clean (111) surface of iridium, band of the rock of CH3 bonded to C (mixed with the wag of CH2 bonded to C and Ir; the 2nd highest in wavenumber of 3 such; 2 modes per cell) at the reacting site after the step ZnEt* → Zn* + Et* (earlier: ZnEt2 dissociates at its bond to Et), 1.0 nm² surface cell by DFT-PBEsol (remark: such values missed their lab check in r2SCAN+rVV10; the product may have lower forms) => harmonic vibrational frequency (intensity-weighted average) 905 cm^-1
Q³ α-cristobalite SiO2(101) surface (4.9 SiOH nm⁻²), band of the bend of OH bonded to Si (mixed with the Si-O stretch of OH bonded to Si; the higher in wavenumber of 2 such; one mode per cell) at the reacting site before the step O-SiH2I* + H2O → O-SiH2(OH)* + HI (earlier: SiH2I2 binds at O-H and loses I as HI), 1.6 nm² surface cell by DFT-PBEsol (remark: such values missed their lab check in r2SCAN+rVV10) => harmonic frequency 890 cm^-1
clean (110) surface of molybdenum, band of the antisymmetric deformation of CH3 bonded to three Mo (2 modes per cell) at the reacting site before the step Me* + H* → CH4 (earlier: CH4 dissociates at a bond to H), 1.1 nm² surface cell by rev-vdW-DF2 (remark: such values missed their lab check in r2SCAN+rVV10) => harmonic vibrational frequency (intensity-weighted average) 1266 cm^-1
InP (indium phosphide), P-on-In antisite defect adjacent to a P-on-In antisite defect, charge -2, C1 symmetry, local vibrational mode: the 10th highest of 10 found about its light atoms, shared by the defect's P and P, in a phonon gap by DFT (r2SCAN) (remark: its lab check passed, but had no case like this; further local modes may be missing) => harmonic vibrational frequency 213 cm^-1
clean Si0.5Ge0.5(001)-2×1, band of the bend of SiH bonded to two Ge and Si (2 modes per cell) at the reacting site after the step Si2H6(g) → Si2H5* + H* (at the two atoms of one dimer (bare Si and bare Si)), 2.5 nm² cell by r²SCAN+rVV10 (remark: the product may have lower forms) => harmonic vibrational frequency (intensity-weighted average) 618 cm^-1, harmonic vibrational frequency upon H-to-D isotopic substitution 463 cm^-1
β-Si3N4(0001) with surface densities of 6.0 nm⁻² for NH2 and 6.0 nm⁻² for NH, band of the twist of NH2 bonded to Ru and Si (mixed with the wag of NH2 bonded to Ru and Si; one mode per cell) at the reacting site after the step Ru(chd)(CO)3 → Ru(chd)(CO)2* + CO (chd = 1,3-cyclohexadiene), 1.5 nm² surface cell by rev-vdW-DF2 (remark: such values missed their lab check in r2SCAN+rVV10; the product may have lower forms) => harmonic frequency 1001 cm^-1
HfO2(-111) (monoclinic, hydroxylated, terminal OH 2.3/nm², bridging OH 2.3/nm²), band of the Hf-O stretch of OH bonded to two Hf (mixed with the antisymmetric Hf-O stretch of O bonded to three Hf and Mo; one mode per cell) at the reacting site after the step O-H* + MoF6 → O-MoF5* + HF, 1.3 nm² surface cell by rev-vdW-DF2 (remark: such values missed their lab check in r2SCAN+rVV10; other bonds also changed, which the equation doesn't show; the product may have lower forms; less sure, as it couples to atoms that were held) => harmonic frequency 568 cm^-1
clean (0001) surface of ruthenium, band of the symmetric Ru-Si stretch of SiH bonded to three Ru (one mode per cell) at the reacting site before the step SiH3* → SiH2* + H* (earlier: SiH4 dissociates at its bond to H), 1.0 nm² surface cell by rev-vdW-DF2 (remark: such values missed their lab check in r2SCAN+rVV10; other bonds also changed, which the equation doesn't show) => harmonic frequency 391 cm^-1
bixbyite Y2O3, N on the O site adjacent to Si on the Y site, charge +2, C1 symmetry, local vibrational mode: the highest of 5, shared by the defect's Si and N by PBEsol at r²SCAN's lattice (remark: its lab check passed, but had no case like this) => harmonic vibrational frequency 853 cm^-1
a-InGaZnO4 terminated by OH at an areal density of 6.9 nm⁻², band of the scissor of SiH2 bonded to two O (mixed with the Si-O stretch of O bonded to Ga and Si; one mode per cell) at the reacting site after the step O-SiH3* + H2O → O-SiH2(OH)* + H2 (earlier: SiH3(NiPr2) binds at O-H and loses NiPr2 as HNiPr2), 1.2 nm² surface cell by rev-vdW-DF2 (remark: such values missed their lab check in r2SCAN+rVV10; one small patch, and a learned potential made the glass; the product may have lower forms) => harmonic frequency 979 cm^-1
GaN(0001), with OH on three in four of the top Ga atoms and H2O on the rest, band of the torsion of OH bonded to Ga (mixed with the Ga-O stretch of OH bonded to Ga; the highest in wavenumber of 4 such; one mode per cell), 1.0 nm² cell by r²SCAN+rVV10 (remark: the slab has an unscreened polarization field) => harmonic frequency 641 cm^-1
Si (001) (2×1 phase, H-capped elsewhere), band of the symmetric Ge-H stretch of GeH3 bonded to Si (one mode per cell) at the reacting site after the step Ge2H6(g) → GeH3* + GeH3* (at the two atoms of one dimer (bare Si and bare Sn)), 2.4 nm² surface cell by rev-vdW-DF2 (remark: the product may have lower forms) => harmonic frequency 2032 cm^-1
zircon-type HfSiO4, B on the Si site adjacent to P on the Si site, charge 0, Cs symmetry, local vibrational mode: the highest of 6 by PBEsol at r²SCAN's lattice (remark: its lab check passed, but had no case like this; may lie within the host's longitudinal optical band) => harmonic vibrational frequency 1117 cm^-1
Ge, substitutional N adjacent to substitutional N, at the measured lattice, charge 0, D3d symmetry, local vibrational mode: the 2nd highest of 3, shared by the defect's N and N, 2-fold degenerate by hybrid DFT (HSE06) (remark: the cell may be too small) => harmonic vibrational frequency (64-site supercell, single k-point) 600 cm^-1
4H-SiC [P63mc], P on Si's site next to S on C's site, 4H polytype, charge +1, Cs symmetry, local vibrational mode: the 2nd highest of 3, mostly of atoms other than the defect's P, in a phonon gap by PBEsol at r²SCAN's lattice (remark: its lab check passed, but had no case like this) => harmonic vibrational frequency 677 cm^-1
AlN (aluminum nitride), B on the Al site adjacent to Ga on the Al site, charge +1, C1 symmetry, local vibrational mode: the highest of 2 by DFT (r2SCAN) => harmonic vibrational frequency 962 cm^-1, mode wavenumber in the harmonic approximation (defect B as B-10 rather than B-11) 991 cm^-1, harmonic vibrational frequency with one ¹⁴N atom 1.52 Å from the defect's B replaced by ¹⁵N 957 cm^-1